formula	case	functional	remark	isotropic part of the manganese-55 hyperfine interaction [MHz]	⁵⁵Mn anisotropic hyperfine coupling b (A∥ = a + 2b) [MHz]
gallium mononitride (GaN)	manganese on the gallium site complexed with a gallium vacancy, charge -3, spin 2, about Cs symmetry, nucleus: Mn with 4 N at 1.83 to 2.07 Å, part of the defect and with the most spin	r2SCAN on HSE06 geometries	transition-metal guests' couplings missed their lab check; may be spin-contaminated; the orbital term is left out, and may be large	-69.6	-20.2